| Formula | Symmetry | System | Theory | Remark | Result |
|---|---|---|---|---|---|
| anatase polymorph of TiO2 with 1 Y and 1 P incorporated substitutionally at Ti sites for every 16 formula units | - | lowest-energy configuration located, no residual stress, space group Pm, ideal anatase a ≤ b, single domain, 0 K, constant-strain (clamped) conditions | DFT (LDA) | the same calculation in r2SCAN+rVV10 missed its lab check; the cell is polar, so this may be a frozen ferroelectric's response | lowest principal static permittivity 22.5; middle principal static permittivity 49.3; highest principal static permittivity 59.1 |
| Ru | P6_3/mmc | H_i–S_Ru defect pair, pair at 2.42 Å in a cell of 96 lattice sites, no bridging host atoms, 5 Ru in the first shell of H | RPBE on rescaled r2SCAN geometries | not checked against measurements | binding energy (positive if they attract) 0.249 eV |
| W(CO)6 adsorbed on CH3-terminated Si(111), with one CH3 on each top Si atom | - | molecular adsorption, coverage 0.87 nm⁻² | r2SCAN+rVV10 | - | deformation energy of the surface 0.00 eV; deformation energy of the adsorbate 0.00 eV; interaction energy of the deformed adsorbate and surface -0.35 eV; nonlocal dispersion term of the adsorption energy -0.27 eV |
| the reaction Si3H8* → SiH3SiH2SiH2* + H* on Ni/Si-terminated NiSi(111) precovered with 1.9 dmap per nm² | - | 1.54 nm² cell, dmap: 1-dimethylamino-2-propoxide | harmonic transition-state theory on r2SCAN+rVV10//rev-vdW-DF2 | the same calculation in rev-vdW-DF2 missed its lab check on clean surfaces' barriers; an adsorbed state may be short-lived; it may split as it lands; the layer has a lower arrangement that the search missed; getting through the layer probably has a higher barrier; no saddle, as the path falls straight to the products | log10 of the forward rate constant in s⁻¹ (200 °C) 13.0; log10 of the forward rate constant in s⁻¹ (300 °C) 13.1; log10 of the forward rate constant in s⁻¹ (400 °C) 13.1 |
| reaction H2* → 2 H* on Ru/Si-terminated CsCl-type RuSi(110) precovered with 14.4 Si per nm² | - | supercell area of 0.97 nm² | harmonic transition-state theory on rev-vdW-DF2 | this method missed its lab check on clean surfaces' barriers | log10 of the forward rate constant in s⁻¹ (200 °C) 1.0; log10 of the forward rate constant in s⁻¹ (300 °C) 2.5; log10 of the forward rate constant in s⁻¹ (400 °C) 3.5; log10 of the reaction probability per collision from the gas (300 °C) -9.2 |
| aqueous GaF2(H2O)-NHGa(OH)2(H2O) + F⁻ reaction (Ga–N cleavage, GaN cluster model) | - | microsolvated by 3 extra waters, 1 mol/L etchant, metal binds the entering ligand first | r2SCAN-D4/SMD//B3LYP-D4 | this method missed its lab check; includes the metal's uptake of water; the metal may hold too few waters; forms with a further bridge, which can be much lower, were left out | Gibbs energy of the reactant complex relative to the separated reactants (25 °C) -20.6 kJ/mol; Gibbs energy of the first transition state relative to the separated reactants (Ga-F forms, 25 °C) -6.2 kJ/mol; Gibbs energy of the intermediate relative to the separated reactants (with the bond whole and a new group other than water on the metal, 25 °C) -27.8 kJ/mol; Gibbs energy of the second transition state relative to the separated reactants (Ga-N breaks, 25 °C) 31.3 kJ/mol; Gibbs energy of the product complex relative to the separated reactants (25 °C) -37.7 kJ/mol |
| zinc-blende ZnS | F-43m | Cr on Zn's site, in its lowest form at each charge | DFT-HSE06 | not checked against measurements | change in formation energy at a hydrostatic volume change of -1.5% (charge +1, Fermi level at the valence band top) 26 meV; change in formation energy at a hydrostatic volume change of +1.5% (charge +1, Fermi level at the valence band top) -25 meV; change in formation energy at -2% biaxial strain in the (001) plane in the most favourable orientation (charge +1, Fermi level at the valence band top) 26 meV; change in formation energy at +2% biaxial strain in the (001) plane in the most favourable orientation (charge +1, Fermi level at the valence band top) 8 meV; change in formation energy at -1% strain under uniaxial stress along [110] in the most favourable orientation (charge +1, Fermi level at the valence band top) 41 meV; change in formation energy at +1% strain under uniaxial stress along [110] in the most favourable orientation (charge +1, Fermi level at the valence band top) -18 meV |
| TiSi2 | Cmcm | interstitial Al | optB86b-vdW on r2SCAN geometries | not checked against measurements; it pushes an atom of Si off its site | solution energy (against bulk Al) 4.12 eV |